r²SCAN ΔSCF on r²SCAN+rVV10 geometries run on hydroxylated monoclinic ZrO2(001), with 7.5 bridging OH per nm², surface Zr atom (bonded to 6 O, and to O of the adsorbate; 1.1 Å below the adsorbate-free surface's top heavy atom) beside the adsorbed product of the step O-H* + Ti(OiPr)4 → O-Ti(OiPr)3* + iPrOH, coverage 0.93 per nm² (remark: its lab check passed, but had no case like this; its calibration, in a metal, may not carry over; the product may have lower forms; less sure for a transition metal in a compound) finished: core-level Zr 3d5/2 binding energy (from the vacuum level of the adsorbate-free surface, calibrated to one measured line) = 186.50 eV